First-principles data

1. Sc$_{2}$HfZr$_{6}$ [C2/m, No. 12]: r2SCAN field gradient Vzz (Sc) -1.48 ×10²¹ V/m², field gradient's asymmetry (Sc) 0.53, quadrupole coupling size (Sc) 7.89 MHz, highest NQR line (Sc) 1.64 MHz, field gradient Vzz (Hf) 15.7 ×10²¹ V/m², field gradient's asymmetry (Hf) 0.25
2. Mg14TiCu [Amm2]: r2SCAN field gradient Vzz (Ti) -1.09 ×10²¹ V/m², field gradient's asymmetry (Ti) 0.12, quadrupole coupling size (Ti) 6.51 MHz, highest NQR line (Ti) 1.39 MHz, field gradient Vzz (Cu) -2.71 ×10²¹ V/m², field gradient's asymmetry (Cu) 0.28
3. Y2Sc3Se6 [C2/m]: r2SCAN field gradient Vzz (Y) 0.42 ×10²¹ V/m², field gradient's asymmetry (Y) 0.07
4. SrPdSi$_{2}$ [Cmcm, No. 63]: r2SCAN field gradient Vzz (Sr) 2.77 ×10²¹ V/m², field gradient's asymmetry (Sr) 0.38, quadrupole coupling size (Sr) 20.4 MHz, highest NQR line (Sr) 3.37 MHz, field gradient Vzz (Pd) -4.37 ×10²¹ V/m², field gradient's asymmetry (Pd) 0.72
5. TiPdPt6 [P4/mmm]: r2SCAN field gradient Vzz (Ti) -0.96 ×10²¹ V/m², field gradient's asymmetry (Ti) 0.00, quadrupole coupling size (Ti) 5.76 MHz, highest NQR line (Ti) 1.23 MHz, field gradient Vzz (Pd) -2.97 ×10²¹ V/m², field gradient's asymmetry (Pd) 0.00
6. SrAg2SnSe3S [P1]: r2SCAN+rVV10 field gradient Vzz (S) 11.2 ×10²¹ V/m², field gradient's asymmetry (S) 0.68, quadrupole coupling size (S) 18.7 MHz, highest NQR line (S) 10.1 MHz
7. LaYGe2 [Amm2]: r2SCAN field gradient Vzz (La) -4.63 ×10²¹ V/m², field gradient's asymmetry (La) 0.60, quadrupole coupling size (La) 23.0 MHz, highest NQR line (La) 4.75 MHz, field gradient Vzz (Y) 2.13 ×10²¹ V/m², field gradient's asymmetry (Y) 0.02
8. CaMg3Zn3 [P21/m]: r2SCAN field gradient Vzz (Ca) 1.14 ×10²¹ V/m², field gradient's asymmetry (Ca) 0.28, quadrupole coupling size (Ca) 1.13 MHz, highest NQR line (Ca) 0.240 MHz